Q: What does rev-vdW-DF2 give for Cp adsorbed on Al/Ni-terminated NiAl(110) precovered with 0.6 Ni(Cp) per nm² (1.64 nm² cell) (remark: this method missed its lab check on clean surfaces; the clean surface's cell may differ in width)?
A: The change in E_ads with respect to the pristine surface (positive = less strongly bound) is 0.03 eV.

Task: estimate the r2SCAN+rVV10//rev-vdW-DF2 result for Zn(C2H5)2 adsorbed on Mo(110) precovered with 8.0 Cl per nm² (1.12 nm² cell) (remark: the same calculation in rev-vdW-DF2 missed its lab check on clean surfaces; the layer rearranges into a higher form than its reference, and a lower one may exist; an adsorbed state may be short-lived; it may split as it lands).
Answer: change in E_ads with respect to the pristine surface (positive = less strongly bound) 1.10 eV

Task: estimate the RPBE//rev-vdW-DF2 result for MoO2Cl2 adsorbed on Si-terminated tetragonal MoSi2(112) precovered with 4.8 Cl per nm² (1.24 nm² cell) (remark: the same calculation in rev-vdW-DF2 missed its lab check on clean surfaces; the surface itself rearranges; the layer rearranges into a higher form than its reference, and a lower one may exist; an adsorbed state may be short-lived).
Answer: change in E_ads with respect to the pristine surface (positive = less strongly bound) 2.61 eV

Q: What does optB88-vdW//rev-vdW-DF2 give for adsorbed Al(CH₃)₃ on Ru(0001) with preadsorbed Al at 13.8 atoms/nm² (simulation cell of 1.02 nm² in the surface plane) (remark: the same calculation in rev-vdW-DF2 missed its lab check on clean surfaces; an adsorbed state may be short-lived; it binds differently on the clean surface)?
A: The change in E_ads with respect to the pristine surface (positive = less strongly bound) is 1.09 eV.

Task: estimate the rev-vdW-DF2 result for HCl adsorbed on (111)-oriented, Ni/Si-terminated NiSi after prior adsorption of 10.4 O atoms per nm² (simulation cell of 1.16 nm² in the surface plane) (remark: this method missed its lab check on clean surfaces; the surface itself rearranges; the layer rearranges into a lower form than its reference; the layer has a lower arrangement that the search missed; the search may have missed a lower arrangement of the layer; may include a further rebuilding of the surface; it binds differently on the clean surface).
Answer: change in E_ads with respect to the pristine surface (positive = less strongly bound) -0.04 eV

Task: estimate the RPBE//rev-vdW-DF2 result for Pt(MeCp)(CH3)3 adsorbed on Si-terminated PtSi(011) (axes b < a < c) precovered with 3.8 N(CH3)2 per nm² (simulation cell of 1.58 nm² in the surface plane) (remark: the same calculation in rev-vdW-DF2 missed its lab check on clean surfaces; it binds differently on the clean surface).
Answer: change in E_ads with respect to the pristine surface (positive = less strongly bound) 0.28 eV

Q: What does rev-vdW-DF2 give for RuF₃ on Al-terminated RuAl(100) with 4.7 I atoms per nm² preadsorbed (simulation cell of 1.07 nm² in the surface plane) (remark: this method missed its lab check on clean surfaces; an adsorbed state may be short-lived)?
A: The change in E_ads with respect to the pristine surface (positive = less strongly bound) is 0.02 eV.

Q: What does optB88-vdW//rev-vdW-DF2 give for adsorbed CH₂CH on Ir(111) with preadsorbed C at 3.9 atoms/nm² (simulation cell of 1.03 nm² in the surface plane) (remark: the same calculation in rev-vdW-DF2 missed its lab check on clean surfaces; an adsorbed state may be short-lived; the search may have missed a lower arrangement of the layer)?
A: The change in E_ads with respect to the pristine surface (positive = less strongly bound) is 0.37 eV.

Task: estimate the RPBE//rev-vdW-DF2 result for atomic Cl adsorbed on Si-terminated CoSi2(111) precovered with 2.0 Co(Cp) per nm² (simulation cell of 1.49 nm² in the surface plane) (remark: the same calculation in rev-vdW-DF2 missed its lab check on clean surfaces; the clean surface's cell may differ in width).
Answer: change in E_ads with respect to the pristine surface (positive = less strongly bound) -0.33 eV

Q: What does rev-vdW-DF2 give for Rh(C2H4)2(acac) adsorbed on Rh(111) precovered with 23.5 B per nm² (1.57 nm² cell, acac: acetylacetonate) (remark: this method missed its lab check on clean surfaces; an adsorbed state may be short-lived; it may split as it lands; the layer has a lower arrangement that the search missed; the search may have missed a lower arrangement of the layer; it binds differently on the clean surface)?
A: The change in E_ads with respect to the pristine surface (positive = less strongly bound) is 0.42 eV.

Task: estimate the rev-vdW-DF2 result for Ti(CH3CH(CH3)O)4 adsorbed on Si-terminated C54-TiSi2(111) precovered with 8.8 Si per nm² (1.82 nm² cell) (remark: this method missed its lab check on clean surfaces; the search may have missed a lower arrangement of the layer; it binds differently on the clean surface).
Answer: change in E_ads with respect to the pristine surface (positive = less strongly bound) 0.07 eV

Task: estimate the r2SCAN+rVV10//rev-vdW-DF2 result for SiH2Cl2 adsorbed on Ni-terminated δ-Ni2Si(100) (axes b < a < c) precovered with 2.9 CH2CHCH2 per nm² (simulation cell of 1.05 nm² in the surface plane) (remark: the same calculation in rev-vdW-DF2 missed its lab check on clean surfaces; the layer rearranges into a higher form than its reference, and a lower one may exist; it may split as it lands).
Answer: change in E_ads with respect to the pristine surface (positive = less strongly bound) 0.59 eV

Q: What does optB88-vdW//rev-vdW-DF2 give for the Al(CH₃)₂Cl adsorbate on the Al termination of θ-CuAl₂(001) with an existing nitrogen adlayer of 10.9 atoms nm⁻² (simulation cell of 1.46 nm² in the surface plane) (remark: the same calculation in rev-vdW-DF2 missed its lab check on clean surfaces; the surface itself rearranges; may include a further rebuilding of the surface; it binds differently on the clean surface)?
A: The change in E_ads with respect to the pristine surface (positive = less strongly bound) is -0.94 eV.

Task: estimate the RPBE//rev-vdW-DF2 result for SiH3 adsorbed on Si-terminated NiSi2(111) precovered with 3.3 acac per nm² (1.54 nm² cell, acac: acetylacetonate) (remark: the same calculation in rev-vdW-DF2 missed its lab check on clean surfaces; the clean surface's cell may differ in width).
Answer: change in E_ads with respect to the pristine surface (positive = less strongly bound) 0.46 eV

Q: What does rev-vdW-DF2 give for Ta(CH₃O)₅* on Al-terminated Al₃Ta(110) precovered with 17.2 Al*/nm² (simulation cell of 1.86 nm² in the surface plane) (remark: this method missed its lab check on clean surfaces; an adsorbed state may be short-lived)?
A: The change in E_ads with respect to the pristine surface (positive = less strongly bound) is 1.24 eV.

Task: estimate the r2SCAN+rVV10//rev-vdW-DF2 result for atomic Si adsorbed on Co/Si-terminated CoSi(100) precovered with 14.1 Si per nm² (simulation cell of 1.56 nm² in the surface plane) (remark: the same calculation in rev-vdW-DF2 missed its lab check on clean surfaces; an adsorbed state may be short-lived; the slab's lower magnetic state isn't used; the clean surface's cell may differ in width).
Answer: change in E_ads with respect to the pristine surface (positive = less strongly bound) 0.34 eV